Calculated properties

## VWGe2Si2 (P4mm)
r2SCAN results
electron-phonon resistivity at 300 K: 19.4 μΩ·cm